DFT results

MgV4InN2 in P-6m2
functional: MS-B86bl
formation energy: -0.51 eV atom⁻¹

Pb2GeSiSe8 in C2/m
functional: HSE06
formation energy: -0.13 eV atom⁻¹